- N3 Ta4 [I4/mmm], Cu_N, B1-derived structure with ordered vacancies, energetically preferred inequivalent site: r2SCAN meta-GGA Bader charge of Cu -1.33 e, magnetic moment of Cu 0 μB, relaxation volume 10.6 Å³, shortest Cu-Ta distance 2.37 Å